Simulation summary

Crystal  Space group  System  Theory  Remark  Result
SiC  P6$_{3}$mc  substitutional Si on the C site at the Si core of the 90° Shockley partial on the basal plane, 4H polytype, Burgers vector 1/3⟨1-100⟩, line along ⟨11-20⟩, glide plane (0001), core structure: glide set, with the double-period reconstruction, one defect per 12.3 Å of line  r²SCAN  -  distance from Si to its nearest atom (at the core, charge 0) 2.19 Å; Löwdin charge of Si (at the core, charge 0) -0.25 e; distance of its best site from the core's centre (charge 0) 3.0 Å; excess Voronoi volume of its best site in the clean core (charge 0) 13.0 %
Ta$_{4}$N$_{3}$  I4/mmm  F$_{i}$ defect, most stable site, F next to 5 Ta and 3 N, F taken from HF with release of H2  r²SCAN  not checked against measurements  solution energy (without zero-point energy) 2.86 eV; solution energy (with zero-point energy) 2.81 eV